{"formula": "Ba₃SiCl₂", "sg": "Immm", "xc": "DFT (r2SCAN)", "lattice constant a [Å]": 4.802, "lattice constant b [Å]": 6.560, "lattice constant c [Å]": 13.89, "density [g/cm³]": 3.879, "mean distance to the nearest neighbour [Å]": 3.260, "shortest distance between two atoms [Å]": 3.238}
{"formula": "ordered Cd₀.₅Zn₀.₅Te", "sg": "Pmc2₁", "case": "(010) surface plane, thickness t = 7.7 Å", "xc": "SOGGA", "electron affinity [eV]": 3.46}
{"formula": "Al₂CuNi", "sg": "Fm-3m", "xc": "DFT (r2SCAN)", "lattice constant a [Å]": 5.810}
{"formula": "CdYCsBr₆", "sg": "P312", "xc": "vdW-DF-cx", "mean electron effective mass [electron masses]": 0.65}
{"formula": "Ni₂CoMoSi₅", "sg": "Imm2", "case": "(100) surface plane, thickness t = 3.8 Å", "xc": "DFT (r2SCAN)", "theoretical band gap [eV]": 0.00}
{"formula": "B11 AuTi", "sg": "P4/nmm", "case": "substitutional Ge on the Au site (Ge(Au)), substituted fraction x = 1/16", "xc": "DFT (r2SCAN)", "substitution energy [eV]": 0.50}
{"formula": "GaIn₂As₃", "sg": "Cmc2₁", "case": "(100) surface plane, thickness t = 8.2 Å", "xc": "r2SCAN+D3(BJ)", "surface energy [J/m²]": 0.65}
{"formula": "VCo", "sg": "Pm-3m", "xc": "DFT (PBEsol)", "density of states within about 0.4 eV of the Fermi level [states/eV per atom]": 1.216, "spin polarisation near the Fermi level [%]": 44.87, "largest spin moment on one atom [μB]": 1.225}